Calculated properties

LAK on r2SCAN geometries gives S-doped BAs (F-43m, 5.7×10²⁰ cm⁻³, 1.56% of As sites substituted) (periodic array of neutral dopants, at the undoped r2SCAN lattice, no spin-orbit coupling) (remark: not checked against measurements) a number of free electrons per dopant of 1.
LAK on r2SCAN geometries gives InGaZnO4 (R3m) with Hf on 4% of the In sites (4.9×10²⁰ cm⁻³) (crystal with Ga and Zn in separate layers, periodic array of neutral dopants, at the undoped r2SCAN lattice, site symmetry 3m, no spin-orbit coupling) (remark: not checked against measurements; another form is close in energy, and other methods may prefer it) a number of free electrons per dopant of 1.